r2SCAN with HSE06 band edges gives the HfPt₃–AlGaN₂(0001̄) interface (remark: this method failed its lab check) a barrier height Φ_Bn of 2.43 eV and a barrier height Φ_Bp of 1.76 eV.
r2SCAN+rVV10 with HSE06 band edges gives GeSb₂Te₄(0001) deposited on hexagonal CuAlO₂(101̄0) a valence band discontinuity ΔE_v (positive if higher in GeSb₂Te₄) of 1.46 eV.